Computed values

crystal; space group; case; functional; result
AgAl4; R-3m; at the lattice parameters of CoAl4; r2SCAN+rVV10; density of states within about 0.2 eV of the Fermi level 0.293 states/eV per atom
GeLaZn; P4/nmm; -; DFT-r2SCAN; "density of states within about 0.2 eV of the Fermi level 0.887 states/eV per atom; Drude plasma energy (mean over directions) 3.315 eV; Drude plasma energy (in the basal plane) 3.865 eV; Drude plasma energy (along c) 1.757 eV; resistivity times mean free path, ρλ (mean over directions) 16.60 10⁻¹⁶ Ω m²; resistivity times mean free path, ρλ (in the basal plane) 13.06 10⁻¹⁶ Ω m²"